DFT results

r2SCAN on HSE06 geometries gives interstitial O in bixbyite In2O3 (space group Ia-3) (charge -1, spin 1/2, about C1 symmetry, nucleus: In with 7 O at 2.15 to 2.33 Å, 2.15 Å from the atom with the most spin) (remark: this charge is never the stable one) a quadrupolar coupling constant CQ of ¹¹⁵In of 130 MHz and a spin-up minus spin-down electron count in the atom's Voronoi cell of -0.005 electrons. r2SCAN on HSE06 geometries predicts that Hf on In's site next to a vacancy of In in InGaZnO4 (space group P2/m) (Ga and Zn ordered in rows, charge -1, spin 1/2, on the In site with 6 O at a mean 2.19 Å and the In site with 6 O at a mean 2.19 Å, about C1 symmetry, nucleus: In with 6 O at 2.13 to 2.21 Å, 5.06 Å from the atom with the most spin) (remark: the sign means little, as η is near 1) has a quadrupolar coupling constant CQ of ¹¹⁵In of 145 MHz.